Simulation summary

| Crystal | System | Theory | Remark | Electron trapping cross-section at 300 K, direct multiphonon mechanism, trap charge 0 before capture [cm²] | Electron trapping cross-section at 150 K, direct multiphonon mechanism, trap charge 0 before capture [cm²] | Electron trapping cross-section at 450 K, direct multiphonon mechanism, trap charge 0 before capture [cm²] | Direct multiphonon rate coefficient for electron capture at T = 300 K into the defect with initial charge q = 0 [cm³/s] | Activation energy of the electron capture cross-section near 300 K, charge state 0 [eV] |
|---|---|---|---|---|---|---|---|---|
| baddeleyite-type HfO2 | P-on-Hf substitution (P_{Hf}), net spin 1 μB at charge 0 and 0 μB at charge -1 | HSE06 + one-dimensional multiphonon theory | one charge is never the lowest (negative U); such values missed their lab check badly, and real capture can be far faster | 1.1e-19 | 2.2e-20 | 7.2e-19 | 1.1e-12 | 0.10 |